First-principles data

When Ba3B2O6 (C2/m, #12) is calculated with DFT (r2SCAN), the atomic volume is 15.7 Å^3/atom.